First-principles data

r²SCAN+U+rVV10 gives TiN$_2$O$_6$ in #163 a V/N of 11 Å^3/atom.

r²SCAN gives MoNi$_2$Cu in #139 a magnetic moment per atom of 0.3 μB per atom.

HSE06 gives tetragonal platinous sulfide a magnetic moment per atom of 0.0 μB per atom.

r²SCAN gives GdBiO$_3$ in #194 (remark: the magnetic order is undecided) a largest local moment of 6.81 μ_B, a saturation magnetization of 0.97 T and a ferromagnetic stabilization energy relative to the lowest competing magnetic order of 0.0 meV per magnetic atom.